First-principles data

## Ag3CuNi2Sn2 (space group Pm), +4.5% shear strain between [100] and [010]
DFT-PBE results
density of states within about 0.2 eV of the Fermi level: 0.436 states/eV per atom

## ordered Zr0.2Ti0.8N (space group I4/m, no. 87)
r2SCAN+rVV10 results
density of states within about 0.2 eV of the Fermi level: 0.422 states/eV per atom

## NiAs-type MnSb
DFT (r2SCAN) results
density of states within about 0.2 eV of the Fermi level: 0.407 states/eV per atom
spin polarisation near the Fermi level: 5.89 %
largest spin moment on one atom: 3.660 μB
lab value: ordered moment = 3.3 μB (NiAs type, powder, for Mn, 293 K, magnetic form factor extrapolated to zero scattering vector, neutron diffraction)

## ordered InP0.5Sb0.5 (space group R3m, no. 160), under uniaxial strain of -1.5% in the [0001] direction
DFT-PBEsol results
density of states within about 0.2 eV of the Fermi level: 0.046 states/eV per atom
energy relative to the unstrained cell: 2.022 meV/atom
uniaxial stress, positive in tension: -1.287 GPa